First-principles data

Sc6NpO12 [R-3] by r2SCAN => formation energy -3.69 eV/atom
CaMgF4 [C2/c] by r2SCAN => formation energy -4.00 eV/atom
Tl8HfMo6O24 [C2/m] by r2SCAN => formation energy -1.94 eV/atom
monoclinic AlTaS4 [P2/m] by r2SCAN+rVV10 => formation energy -1.10 eV/atom
hexagonal Ba4MgRh2Cu [P-6m2] by r2SCAN+rVV10 => formation energy -0.16 eV/atom
orthorhombic SrPb2SnCl8 [Pmmm] by r2SCAN+rVV10 => formation energy -1.73 eV/atom
tetragonal YIn2Sn [P4/mmm] by r2SCAN => formation energy -0.50 eV/atom
Mn2Te3 [C2/m] by r2SCAN+rVV10 => formation energy -0.46 eV/atom
monoclinic KCaMnBr5 [C2/c] by r2SCAN+U+rVV10 => formation energy -1.79 eV/atom
cubic MgIrPtIn [F-43m] by r2SCAN => formation energy -0.51 eV/atom
triclinic Ce2Te4O11Cl2 [P-1] by r2SCAN => formation energy -1.88 eV/atom
tetragonal LaMnSiN [P4/nmm] by r2SCAN => formation energy -1.02 eV/atom
monoclinic SrAu4In5 [C2/m] by r2SCAN => formation energy -0.40 eV/atom
tetragonal Ca2ScPd2 [P4/mbm] by r2SCAN => formation energy -0.59 eV/atom
tetragonal Cs4AmO5 [I4] by r2SCAN => formation energy -1.85 eV/atom
trigonal V8Ga4CN3 [P-3m1] by r2SCAN => formation energy -0.79 eV/atom
orthorhombic CsScThSe5 [Cmcm] by r2SCAN+rVV10 => formation energy -1.76 eV/atom
Sb2OF8 [P2/c] by r2SCAN+rVV10 => formation energy -2.26 eV/atom
tetragonal SrNiRhAs2 [P4/nmm] by r2SCAN => formation energy -0.80 eV/atom
WIr8 [I4/mmm] by r2SCAN => formation energy -0.17 eV/atom
Pd2PtBi [P4/mmm] by r2SCAN => formation energy -0.14 eV/atom
monoclinic Ca2HfTiO6 [P21/c] by r2SCAN => formation energy -3.54 eV/atom
hexagonal SmPdIn [P-62m] by r2SCAN => formation energy -0.90 eV/atom
triclinic Fe9Ti7O24 [P1] by r2SCAN+U => formation energy -2.47 eV/atom
monoclinic SrVO(PO4) [C2/c] by r2SCAN+U => formation energy -2.90 eV/atom
Sc2Pt2Zn [Immm] by r2SCAN => formation energy -1.09 eV/atom
monoclinic Cs2Tl3F5 [C2/m] by r2SCAN => formation energy -2.23 eV/atom
trigonal Gd2PCl2 [P-3m1] by r2SCAN+rVV10 => formation energy -2.25 eV/atom
cubic double perovskite Sr2NiIrO6 by r2SCAN+U => formation energy -2.00 eV/atom
orthorhombic Ba2AuZn3 [Fmmm] by r2SCAN => formation energy -0.40 eV/atom
triclinic CaCdSi2O6 [P-1] by r2SCAN => formation energy -2.82 eV/atom
hexagonal ThNi2 [P6/mmm] by r2SCAN => formation energy -0.37 eV/atom